Relaxed structures from a DFT study of Ir(acac)3 adsorbed on Ir(111) precovered with 3.7 NH per nm²

They can include metastable forms and reference structures, such as a clean host or a free molecule. Learned potentials proposed many of the starting structures, and made any amorphous part.

A slab (C15H27Ir151N6O6), relaxed in rev-vdW-DF2 with the first 100 atoms held:
205
Lattice="13.643 0 0 -6.8215 11.8152 0 0 0 35" pbc="T T F"
Ir 1.364 0.788 6
Ir 4.093 0.788 6
Ir 6.821 0.788 6
Ir 9.55 0.788 6
Ir 12.279 0.788 6
Ir 0 3.151 6
Ir 2.729 3.151 6
Ir 5.457 3.151 6
Ir 8.186 3.151 6
Ir 10.914 3.151 6
Ir -1.364 5.514 6
Ir 1.364 5.514 6
Ir 4.093 5.514 6
Ir 6.822 5.514 6
Ir 9.55 5.514 6
Ir -2.729 7.877 6
Ir 0 7.877 6
Ir 2.729 7.877 6
Ir 5.457 7.877 6
Ir 8.186 7.877 6
Ir -4.093 10.24 6
Ir -1.364 10.24 6
Ir 1.364 10.24 6
Ir 4.093 10.24 6
Ir 6.822 10.24 6
Ir 0 0 8.228
Ir 2.729 0 8.228
Ir 5.457 0 8.228
Ir 8.186 0 8.228
Ir 10.914 0 8.228
Ir -1.364 2.363 8.228
Ir 1.364 2.363 8.228
Ir 4.093 2.363 8.228
Ir 6.822 2.363 8.228
Ir 9.55 2.363 8.228
Ir -2.729 4.726 8.228
Ir 0 4.726 8.228
Ir 2.729 4.726 8.228
Ir 5.457 4.726 8.228
Ir 8.186 4.726 8.228
Ir -4.093 7.089 8.228
Ir -1.364 7.089 8.228
Ir 1.364 7.089 8.228
Ir 4.093 7.089 8.228
Ir 6.821 7.089 8.228
Ir -5.457 9.452 8.228
Ir -2.729 9.452 8.228
Ir 0 9.452 8.228
Ir 2.729 9.452 8.228
Ir 5.457 9.452 8.228
Ir 0 1.575 10.456
Ir 2.729 1.575 10.456
Ir 5.457 1.575 10.456
Ir 8.186 1.575 10.456
Ir 10.914 1.575 10.456
Ir -1.364 3.938 10.456
Ir 1.364 3.938 10.456
Ir 4.093 3.938 10.456
Ir 6.822 3.938 10.456
Ir 9.55 3.938 10.456
Ir -2.729 6.301 10.456
Ir 0 6.301 10.456
Ir 2.729 6.301 10.456
Ir 5.457 6.301 10.456
Ir 8.186 6.301 10.456
Ir -4.093 8.665 10.456
Ir -1.364 8.665 10.456
Ir 1.364 8.665 10.456
Ir 4.093 8.665 10.456
Ir 6.821 8.665 10.456
Ir -5.457 11.027 10.456
Ir -2.729 11.027 10.456
Ir 0 11.027 10.456
Ir 2.729 11.027 10.456
Ir 5.457 11.027 10.456
Ir 1.364 0.788 12.684
Ir 4.093 0.788 12.684
Ir 6.821 0.788 12.684
Ir 9.55 0.788 12.684
Ir 12.279 0.788 12.684
Ir 0 3.151 12.684
Ir 2.729 3.151 12.684
Ir 5.457 3.151 12.684
Ir 8.186 3.151 12.684
Ir 10.914 3.151 12.684
Ir -1.364 5.514 12.684
Ir 1.364 5.514 12.684
Ir 4.093 5.514 12.684
Ir 6.822 5.514 12.684
Ir 9.55 5.514 12.684
Ir -2.729 7.877 12.684
Ir 0 7.877 12.684
Ir 2.729 7.877 12.684
Ir 5.457 7.877 12.684
Ir 8.186 7.877 12.684
Ir -4.093 10.24 12.684
Ir -1.364 10.24 12.684
Ir 1.364 10.24 12.684
Ir 4.093 10.24 12.684
Ir 6.822 10.24 12.684
Ir 5.459 0.001 14.87
Ir 8.182 0.005 14.87
Ir 10.917 0.005 14.923
Ir -1.351 2.357 14.901
Ir 4.081 2.359 14.909
Ir 6.823 2.356 14.918
Ir 9.546 2.37 14.919
Ir -2.728 4.726 14.881
Ir -0.003 4.718 14.906
Ir 2.728 4.727 14.918
Ir 5.444 4.708 14.907
Ir 8.187 4.712 14.908
Ir -1.378 7.088 14.889
Ir 1.361 7.092 14.88
Ir 4.103 7.088 14.896
Ir 6.824 7.078 14.909
Ir 9.536 7.07 14.898
Ir -2.722 9.461 14.887
Ir 0.011 9.476 14.933
Ir 2.732 9.466 14.897
Ir 5.451 9.463 14.904
Ir 8.184 9.453 14.879
Ir -6.816 11.812 14.904
Ir 2.717 0.003 14.952
Ir 1.361 2.37 14.959
Ir -0.081 6.292 17.048
Ir -4.08 8.676 17.043
Ir 6.805 8.652 17.039
Ir 0.016 1.558 17.134
Ir 2.687 1.554 17.122
Ir 5.447 1.626 17.134
Ir 8.16 1.6 17.139
Ir 10.936 1.577 17.101
Ir 2.765 6.335 17.087
Ir 5.436 6.284 17.129
Ir -2.703 6.361 17.148
Ir -1.351 8.626 17.061
Ir 4.12 8.688 17.14
Ir -2.752 10.997 17.126
Ir 2.754 11.045 17.125
Ir -1.321 3.941 17.159
Ir 4.003 3.877 17.186
Ir 6.787 3.889 17.157
Ir 1.329 4.046 17.16
Ir 8.167 6.358 17.243
Ir 1.33 8.645 17.162
Ir -5.434 10.941 17.172
Ir 5.474 11.072 17.151
Ir 9.533 3.896 17.311
Ir -0.01 10.949 17.308
N 8.273 0.043 18.413
N 5.338 0.064 18.393
N 11.028 3.08 18.434
N 6.739 5.477 18.414
N 9.617 5.592 18.427
N 2.738 7.899 18.399
O -0.148 1.005 19.203
O 2.812 2.054 19.193
C 3.222 3.435 19.174
C 2.042 4.368 19.228
H 6.957 9.441 19.172
C 7.364 10.478 19.171
C 6.216 11.453 19.153
H 2.416 5.403 19.26
H 5.244 0.108 19.415
H 8.305 0.068 19.438
H 6.746 5.473 19.438
H 2.761 7.89 19.424
H 11.105 3.03 19.456
H 9.636 5.611 19.452
H 0.309 6.349 19.633
H -4.684 8.394 19.603
H 4.652 10.196 19.932
H 4.662 4.779 20.024
C -5.092 10.488 19.999
H 11.148 0.126 20.08
H 5.168 3.064 20.06
C 0.881 4.3 20.083
C 4.316 3.747 20.188
C 5.107 11.17 20.161
C -4.397 9.19 20.306
H -3.306 9.321 20.282
C 0.143 5.573 20.396
H -0.935 5.383 20.48
Ir 1.349 1.486 20.563
O -4.595 11.499 20.595
O 0.442 3.272 20.688
H 3.931 3.657 21.215
H 5.5 11.164 21.188
H -4.687 8.891 21.33
H 0.505 5.946 21.372
O 2.759 1.939 21.927
O -0.002 0.942 21.953
C 0.229 0.979 23.217
C 2.604 1.77 23.191
H 4.661 1.44 23.686
C 1.435 1.339 23.833
H 4.147 3.129 23.803
H 5.54 11.378 23.78
H 11.847 1.254 23.855
C 3.833 2.093 24.001
C 12.689 0.576 24.059
H 1.466 1.281 24.92
H 12.92 0.598 25.13
H 3.663 1.966 25.076

A slab (H6Ir150N6), relaxed in rev-vdW-DF2 with the first 100 atoms held:
162
Lattice="13.643 0 0 -6.8215 11.8152 0 0 0 35" pbc="T T F"
Ir 1.364 0.788 6
Ir 4.093 0.788 6
Ir 6.821 0.788 6
Ir 9.55 0.788 6
Ir 12.279 0.788 6
Ir 0 3.151 6
Ir 2.729 3.151 6
Ir 5.457 3.151 6
Ir 8.186 3.151 6
Ir 10.914 3.151 6
Ir -1.364 5.514 6
Ir 1.364 5.514 6
Ir 4.093 5.514 6
Ir 6.822 5.514 6
Ir 9.55 5.514 6
Ir -2.729 7.877 6
Ir 0 7.877 6
Ir 2.729 7.877 6
Ir 5.457 7.877 6
Ir 8.186 7.877 6
Ir -4.093 10.24 6
Ir -1.364 10.24 6
Ir 1.364 10.24 6
Ir 4.093 10.24 6
Ir 6.822 10.24 6
Ir 0 0 8.228
Ir 2.729 0 8.228
Ir 5.457 0 8.228
Ir 8.186 0 8.228
Ir 10.914 0 8.228
Ir -1.364 2.363 8.228
Ir 1.364 2.363 8.228
Ir 4.093 2.363 8.228
Ir 6.822 2.363 8.228
Ir 9.55 2.363 8.228
Ir -2.729 4.726 8.228
Ir 0 4.726 8.228
Ir 2.729 4.726 8.228
Ir 5.457 4.726 8.228
Ir 8.186 4.726 8.228
Ir -4.093 7.089 8.228
Ir -1.364 7.089 8.228
Ir 1.364 7.089 8.228
Ir 4.093 7.089 8.228
Ir 6.821 7.089 8.228
Ir -5.457 9.452 8.228
Ir -2.729 9.452 8.228
Ir 0 9.452 8.228
Ir 2.729 9.452 8.228
Ir 5.457 9.452 8.228
Ir 0 1.575 10.456
Ir 2.729 1.575 10.456
Ir 5.457 1.575 10.456
Ir 8.186 1.575 10.456
Ir 10.914 1.575 10.456
Ir -1.364 3.938 10.456
Ir 1.364 3.938 10.456
Ir 4.093 3.938 10.456
Ir 6.822 3.938 10.456
Ir 9.55 3.938 10.456
Ir -2.729 6.301 10.456
Ir 0 6.301 10.456
Ir 2.729 6.301 10.456
Ir 5.457 6.301 10.456
Ir 8.186 6.301 10.456
Ir -4.093 8.665 10.456
Ir -1.364 8.665 10.456
Ir 1.364 8.665 10.456
Ir 4.093 8.665 10.456
Ir 6.821 8.665 10.456
Ir -5.457 11.027 10.456
Ir -2.729 11.027 10.456
Ir 0 11.027 10.456
Ir 2.729 11.027 10.456
Ir 5.457 11.027 10.456
Ir 1.364 0.788 12.684
Ir 4.093 0.788 12.684
Ir 6.821 0.788 12.684
Ir 9.55 0.788 12.684
Ir 12.279 0.788 12.684
Ir 0 3.151 12.684
Ir 2.729 3.151 12.684
Ir 5.457 3.151 12.684
Ir 8.186 3.151 12.684
Ir 10.914 3.151 12.684
Ir -1.364 5.514 12.684
Ir 1.364 5.514 12.684
Ir 4.093 5.514 12.684
Ir 6.822 5.514 12.684
Ir 9.55 5.514 12.684
Ir -2.729 7.877 12.684
Ir 0 7.877 12.684
Ir 2.729 7.877 12.684
Ir 5.457 7.877 12.684
Ir 8.186 7.877 12.684
Ir -4.093 10.24 12.684
Ir -1.364 10.24 12.684
Ir 1.364 10.24 12.684
Ir 4.093 10.24 12.684
Ir 6.822 10.24 12.684
Ir 5.463 -0.001 14.875
Ir 8.181 0.004 14.876
Ir 10.903 0.009 14.914
Ir 1.364 2.365 14.886
Ir 4.1 2.365 14.901
Ir 6.825 2.357 14.929
Ir 9.547 2.371 14.93
Ir 12.271 2.364 14.882
Ir -2.729 4.729 14.889
Ir -0.008 4.722 14.9
Ir 2.729 4.738 14.896
Ir 5.464 4.723 14.891
Ir 8.19 4.718 14.917
Ir -1.371 7.087 14.901
Ir 1.361 7.091 14.892
Ir 4.096 7.087 14.907
Ir 6.828 7.082 14.912
Ir 9.54 7.077 14.913
Ir 5.445 9.447 14.9
Ir 8.186 9.448 14.887
Ir -2.718 9.453 14.905
Ir 0.007 9.472 14.936
Ir 2.725 9.458 14.905
Ir -4.087 11.812 14.895
Ir 6.815 11.811 14.894
Ir 0.046 1.548 17.07
Ir 2.693 1.582 17.063
Ir 8.166 1.607 17.142
Ir 10.979 1.551 17.132
Ir 4.03 3.92 17.077
Ir 1.361 3.958 17.066
Ir -0.061 6.262 17.076
Ir 5.45 6.3 17.132
Ir -1.347 8.621 17.07
Ir -4.111 8.716 17.082
Ir 6.817 8.715 17.073
Ir -5.46 11.026 17.082
Ir -2.787 11.014 17.145
Ir 2.764 11.044 17.142
Ir 5.447 11.022 17.07
Ir 5.424 1.655 17.163
Ir -1.281 3.926 17.177
Ir 6.801 3.901 17.173
Ir 2.744 6.257 17.158
Ir -2.699 6.366 17.154
Ir 1.33 8.629 17.166
Ir 4.127 8.672 17.156
Ir 9.552 3.898 17.303
Ir 8.167 6.383 17.265
Ir -0.011 10.954 17.28
N 8.262 0.042 18.404
N 5.348 0.055 18.382
N 11.038 3.081 18.432
N 6.737 5.486 18.424
N 9.621 5.594 18.427
N 2.735 7.86 18.391
H 5.3 0.07 19.406
H 8.291 0.061 19.428
H 6.714 5.491 19.448
H 2.752 7.85 19.415
H 11.078 3.06 19.456
H 9.657 5.625 19.451
